With r2SCAN on HSE06 geometries, we obtain for a Mg-for-Hf substitution complexed with a Nb-for-Hf substitution in m-hafnium oxide (charge 0, spin 1/2, about C1 symmetry, nucleus: O with 1 Mg at 2.17 Å and 2 Hf at 2.17 to 2.23 Å, with the most spin) (remark: this charge is never the stable one) a ¹⁷O quadrupole coupling constant of -13.2 MHz and a spin density integrated over the atom's Voronoi cell of 0.769 electrons. Calculations on a Pt interstitial in corundum (alumina) (charge +1, spin 1/2, about C1 symmetry, nucleus: O with 3 Al at 1.86 to 1.94 Å and 1 Pt at 2.02 Å, 2.02 Å from the atom with the most spin) with r2SCAN on HSE06 geometries yield a ¹⁷O quadrupole coupling constant of -4.39 MHz and a spin density integrated over the atom's Voronoi cell of 0.094 electrons. With r2SCAN on HSE06 geometries, we obtain for a F-for-O substitution complexed with a Nb-for-Zr substitution in m-zirconia (charge +1, spin 1/2, on the O site with 3 Zr at a mean 2.09 Å, about C1 symmetry, nucleus: O with 1 Nb at 2.14 Å and 3 Zr at 2.16 to 2.28 Å, 2.14 Å from the atom with the most spin) a ¹⁷O quadrupole coupling constant of -1.06 MHz and a spin density integrated over the atom's Voronoi cell of 0.033 electrons. Calculations on an Al-for-Zr substitution complexed with a Sc-for-Hf substitution in ordered Hf₀.₅Zr₀.₅O₂ (Pc, no. 7) (polar orthorhombic phase, Hf and Zr in alternate (001) planes, charge -1, spin 1/2, about C1 symmetry, nucleus: O with 2 Zr at 2.01 to 2.26 Å and 1 Hf at 2.13 Å, 2.63 Å from the atom with the most spin) with r2SCAN on HSE06 geometries (remark: this charge is never the stable one) yield a ¹⁷O quadrupole coupling constant of 1.64 MHz and a spin density integrated over the atom's Voronoi cell of 0.074 electrons.